According to PBEsol on HSE06 geometries, an arsenic-on-nitrogen substitution complexed with a fluorine-on-nitrogen substitution in GaN (charge +1, spin 1/2, about C1 symmetry, nucleus: Ga with 4 N at 1.93 to 1.95 Å, 5.1 Å from the atom with the most spin) (remark: this charge is never the stable one) has a quadrupole coupling eQVzz/h of ⁶⁹Ga of -5.43 MHz and a net spin on the atom (in its Voronoi cell) of 0.008 electrons.